Simulation summary

| compound | system | method | remark | ΔΦB,n (> 0 when the effective work function increases) [eV] |
|---|---|---|---|---|
| Sr on Hf's site in a stack of monoclinic HfO2(010) between Mo(110) electrodes with 5.6 more O per nm² | 2.9 Å from the electrode's outer plane at interface 1, at a site bonded to 7 O, 9.4×10¹³ per cm² | HSE | one site in one model; only its sign was checked against measurements | 0.29 |